PBE0@PBE gives hexagonal ordered In0.5Ga0.5S (space group P-6m2, #187) (with the lattice vectors of InGaSe2) a computed smallest valence-to-conduction band gap at the same k-point of 1.937 eV.
In experiments on Ga0.2Al0.8Sb (alloy, F-43m), the band gap is 1.49 eV (300 K, cast ingot, p-type 8.6e17 to 2.8e18 cm-3, optical). HSE06@PBE gives orthorhombic ordered Ga0.2Al0.8Sb (space group Imm2, #44) (+2% [010] uniaxial strain) a computed smallest valence-to-conduction band gap at the same k-point of 1.611 eV.